Calculated properties

Compound & Space group & System & Theory & Largest persistent d-electron local moment in the paramagnet [μB] & Largest instantaneous d-shell magnetic moment [μB] \\
\hline
alpha-Cr₅Al₈ & R3m, #160 & Sn_Al defect (next to 9 Al and 3 Cr), 1 in every 16 substituted & PBEsol+DMFT & 0.902 & 2.215 \\